Calculated properties

Cs3MgCl5 (I4/mcm)
functional: r2SCAN+rVV10
shear modulus: 9 GPa
Young's modulus: 24 GPa

Ta₄₈Ge₁₅Sb (P1)
functional: r2SCAN
shear modulus: 72 GPa
Young's modulus: 195 GPa

Mg₃N₆Te₂ (C2/m)
functional: r2SCAN+rVV10
shear modulus: 107 GPa
Young's modulus: 256 GPa

tantalum molybdenum sulfide (TaMoS₃) (P2₁/m)
functional: r2SCAN
shear modulus: 63 GPa
Young's modulus: 156 GPa

intermetallic CuAu₃ (Pm3̄m)
functional: r2SCAN
shear modulus: 28 GPa
Young's modulus: 79 GPa

BaLaTh₂Sb₃Te (P4/mmm)
functional: r2SCAN
shear modulus: 31 GPa
Young's modulus: 80 GPa

intermetallic YMg₂Ni (Cmcm)
functional: r2SCAN
shear modulus: 29 GPa
Young's modulus: 73 GPa

yttrium nickel silicide (Y₂NiSi₃) (P6/mmm)
functional: r2SCAN
shear modulus: 81 GPa
Young's modulus: 195 GPa

intermetallic WNi₆Sn (Pmm2)
functional: r2SCAN
shear modulus: 77 GPa
Young's modulus: 207 GPa

rubidium platinum antimonide (RbPtSb) (P2₁3)
functional: r2SCAN
shear modulus: 15 GPa
Young's modulus: 42 GPa

As2Te2Se (R-3m)
functional: r2SCAN+D4
shear modulus: 22 GPa
Young's modulus: 53 GPa

strontium niobium oxide (SrNb₂O₃) (I4/mmm)
functional: r2SCAN
shear modulus: 72 GPa
Young's modulus: 189 GPa

titanium iridium oxide (TiIrO₄) (Cmmm)
functional: r2SCAN
shear modulus: 105 GPa
Young's modulus: 279 GPa

Y5SiSe4 (Immm)
functional: r2SCAN
shear modulus: 47 GPa
Young's modulus: 118 GPa

rubidium thulium zirconium selenide (RbTmZrSe₄) (P1̄)
functional: r2SCAN+rVV10
shear modulus: 17 GPa
Young's modulus: 43 GPa

3R-copper indium oxide
functional: r2SCAN+rVV10
shear modulus: 39 GPa
Young's modulus: 107 GPa